Computed values

We ran PBEsol+D3(BJ) on Al5InAs6 (space group P-31m, No. 162) and found that its volume per atom is 18.3 A^3/atom.
When Ti2Si2TeSe (space group P4mm, No. 99) (cell parameters taken from Zr2Si2TeSe) is calculated with HSE06, the calculated band gap is 0.00 eV.
We ran PBEsol on Ba4CaTe5 (space group I4/mmm, No. 139) (under biaxial strain of +2.4% in the (110) plane) and found that its E_strained − E_unstrained is 11.37 meV/atom and its average in-plane stress (tensile positive) is 1.776 GPa.
When InNbO4 (space group P2/c) (at 4 GPa) is calculated with HSE06, the softest optical mode frequency at q = 0 (negative if unstable) is 123.3 cm^-1.
When Mg2GeSiP4 (space group I-4, No. 82) is calculated with PBEsol, the elastic constant C13 is 61.08 GPa, the elastic constant C33 is 77.83 GPa, the elastic constant C44 is 46.88 GPa, the Poisson's ratio (Voigt–Reuss–Hill average) is 0.311, the longitudinal wave speed cL in a polycrystal is 6.516 km/s and the isotropic aggregate VS is 3.410 km/s.
We ran PBEsol+D3 on Tl2O2ClI (space group Pmm2, No. 25) (under biaxial strain of +3.6% in the (001) plane) and found that its density of electronic states g(E) within roughly 0.2 eV on either side of the Fermi level is 0.150 states/eV per atom.
We ran r2SCAN on ZrSi (space group F-43m, No. 216) and found that its formation enthalpy is 0.34 eV/atom. In experiments on ZrSi (phase not stated), the formation enthalpy is -155 kJ/mol, or -0.802 eV/atom (298 K).
We ran PBEsol on Zr3Mn3Co3Si2Ge (space group Imm2, No. 44) and found that its calculated band gap is 0.15 eV.
We ran PET-OMat-S (machine-learned potential) on Pd2PtAu (space group P4/mmm, No. 123) (cell parameters taken from Pd2CoAu) and found that its softest optical mode frequency at q = 0 (negative if unstable) is 85.28 cm^-1.
We ran PBEsol on Cs2PoBrCl5 (space group I4mm) and found that its bulk modulus B is 10 GPa.
When TiZrIn (space group I4mm) is calculated with r2SCAN+SOC, the density of electronic states g(E) within roughly 0.2 eV on either side of the Fermi level is 0.613 states/eV per atom and the mean Fermi velocity ⟨vF⟩ is 3.496 10⁵ m/s.
We ran r2SCAN on Pd2CuAl (space group P4/mmm) and found that its formation enthalpy is -0.63 eV/atom.
When SrRhGe3 (space group I4mm, No. 107) (at 5 GPa) is calculated with r2SCAN, the lattice constant a is 4.378 Å, the unit-cell parameter c is 9.987 Å, the crystallographic density Dx is 7.086 g cm⁻³, the average nearest-neighbour interatomic distance is 2.575 Å, the shortest center-to-vertex distance in the Ge coordination polyhedron is 2.392 Å and the longest center-to-vertex distance in the Ge coordination polyhedron is 2.677 Å.
When Ca2Pt2Ga (space group Immm, No. 71) is calculated with HSE12 (remark: without LO-TO splitting), the highest Γ-point phonon frequency is 225 cm^-1.
We ran G0W0+BSE on RbMgAgTe2 (space group I-4m2) (-0.5% uniaxial strain along [001]) and found that its refractive index at 589 nm including excitonic effects is 2.662.
We ran PET-OMAD-S (machine-learned potential) on NbSn2 (space group I4/mmm, No. 139) and found that its formation enthalpy is -0.15 eV/atom.
When SnPtS2TeSe (space group C2/m, No. 12) (-1.2% uniaxial strain parallel to [010]) is calculated with rVV10, the volume per atom is 24.6 A^3/atom.
We ran HSE06 on CuSnGe2O6 (space group R3, No. 146) (remark: doubtful: it includes the strain energy of another functional's geometry) and found that its formation enthalpy is -1.27 eV/atom.
When Nb4Mn (space group I4/m, No. 87) is calculated with LDA, the density of electronic states g(E) within roughly 0.2 eV on either side of the Fermi level is 0.912 states/eV per atom.
When Zn3Ga2Se6 (space group R3, No. 146) is calculated with r2SCAN (remark: without LO-TO splitting), the highest Γ-point phonon frequency is 249 cm^-1.
We ran PET-OMat-S (machine-learned potential) on Rb2Mg2AsBi (space group P4mm) (remark: without LO-TO splitting) and found that its highest Γ-point phonon frequency is 251 cm^-1.
We ran PET-OMAD-S (machine-learned potential) on Al5N3P2 (space group R-3m, No. 166) and found that its bulk modulus B is 171 GPa.
When Si5GeP8 (space group Cc, No. 9) is calculated with r2SCAN, the formation enthalpy is -0.01 eV/atom.
We ran rVV10 on Ti2WMoS2Se6 (space group Pmm2) (+2% biaxial strain in the (010) plane, other dimensions held) and found that its softest optical mode frequency at q = 0 (negative if unstable) is 17.56 cm^-1.